Computed values

Compound & Case & Method & Remark & Result \\
\hline
surface-hydroxylated anatase TiO$_{2}$(001) (4.7 OH_t/nm²) & surface Ti atom (bonded to 5 O, and to O of the adsorbate; 1.6 Å below the adsorbate-free surface's top heavy atom) beside intact adsorbed BuOH, coverage 0.78 per nm² & PBEsol ΔSCF on r2SCAN+rVV10 geometries & the real surface's full reconstruction is left out; its calibration, in a metal, may not carry over; less sure for a transition metal in a compound & Ti 2p3/2 BE (vs. E$_{vac}$ of the adsorbate-free surface, one-point calibration to experiment) 463.08 eV \\
pristine TiN(100) & surface Ti atom (bonded to 5 N, and to Cl of the adsorbate; 0.1 Å above the adsorbate-free surface's top heavy atom; one of 2 alike) beside reacted SOCl2 (split into OS (on Ti) and 2 × Cl (on Ti)), coverage 0.86 per nm² & RPBE ΔSCF on r2SCAN+rVV10 geometries & its lab check passed, but had no case like this; its calibration, in a metal, may not carry over; other products may be lower & binding energy of the Ti 2p3/2 photoemission line (zero at the Fermi level, calibrated using one measured line) 455.26 eV \\
pristine (001) facet of C54-type TiSi$_{2}$ & surface Ti atom (bonded to 8 Si, and to 2 C of the adsorbate; level with the adsorbate-free surface's top heavy atom) beside intact adsorbed C2H2, coverage 0.64 per nm² & PBEsol ΔSCF on r2SCAN+rVV10 geometries & its lab check passed, but had no case like this; the thin slab distorts; the surface is metastable, as it has a lower form; its calibration, in a metal, may not carry over & binding energy of the Ti 2p3/2 photoemission line (zero at the Fermi level, calibrated using one measured line) 453.68 eV \\
orthorhombic Hf$_{0.5}$Zr$_{0.5}$O$_{2}$ capacitor with TiN(111) electrodes and an excess of 5.6 oxygen atoms per nm² & Ti atom (bonded to 2 N at 2.07 Å, 3 O at 2.07 to 2.29 Å and 1 F at 2.22 Å; bonded to the added F; in the electrode's outer plane that the polarization points towards) at F on N's site (1.0 Å into the electrode from the electrode's outer plane that the polarization points towards) in a stack & r2SCAN ΔSCF & atoms' shifts narrowly missed their lab check; one small model of the interface; the oxide has a head-to-head domain wall & Ti 2p3/2 CEBE (zero at E$_{F}$, scale calibrated to one measured line) 454.63 eV; ΔE$_{B}$(Ti 2p) relative to the electrode-interior average without the defect -0.52 eV \\